Simulation summary

- Mn at the symmetric Σ11 (113)[1-10] tilt GB in face-centered cubic Cu, Cu-site substitution, solute areal density 3.14 nm⁻²: r2SCAN + Landauer transport (remark: this method missed its lab check on pure metals' clean boundaries; what a magnetic solute adds depends strongly on the functional; may not be converged) RA_↑ 0.143 fΩ m², RA of the spin-down channel alone 0.580 fΩ m²